First-principles data

Formula & Symmetry & Method & Remark & Undoped Seebeck coefficient at room temperature [μV K⁻¹] & Undoped Seebeck coefficient at 600 K [μV K⁻¹] & Undoped Seebeck coefficient at 900 K [μV K⁻¹] \\
\hline
BaIn2 & Imma, no. 74 & r²SCAN + SOC & The undoped crystal's own electrons and holes change the coefficient by 10 μV/K or more up to 10²¹ per cm³ at 300 K, up to 10²¹ at 600 K and up to 10²¹ at 900 K, and the second set's often at heavier doping and lower temperature too. Those values hang on the overlap, and on giving electrons and holes the same relaxation time. r2SCAN can close a real gap. HSE06 gives these bands no gap & 1 & 2 & 3 \\